PET-OMAD-S (machine-learned potential) gives Pb$_2$ZrSnO$_6$ (space group Pmm2) an energy relative to the Imm2 order of 7.720 meV/atom.
rev-vdW-DF2 gives PbZnBiCl (space group P-6m2) (+2% biaxial strain in the (0001) plane) (remark: doubtful) an energy relative to the unstrained cell of 4.285 meV/atom.
LDA predicts that GeZr$_2$SiO$_8$ (space group I-4) has a calculated band gap of 3.96 eV.
PBEsol gives LuYIn$_4$Ga$_2$ (space group Pmm2) (biaxially strained by +1% in the (001) plane) a longest distance from Y to its first shell of neighbours of 3.189 Å and a strain normal to the (001) plane of -0.761 %.
PBE predicts that PtNiSn2 (space group P-3m1) has a volume of 19.2 Å³/atom.
PBE+U gives Cs6VSiF14 (space group Cmmm) a lattice constant a of 12.12 Å, a lattice constant b of 12.14 Å and a lattice constant c of 6.267 Å.
PBEsol predicts that a two-dimensional crystal of Zr$_2$P$_2$ClBr (in-plane strain: +1%, biaxial) has an energy relative to the unstrained cell of 0.444 meV/atom and a mean in-plane stress, positive in tension of 0.648 N/m.
PBE gives a two-dimensional crystal of Sn$_2$Ge$_2$Se$_5$S$_3$ (in-plane strain: +2.4%, biaxial) (remark: doubtful) an electron affinity of 5.48 eV.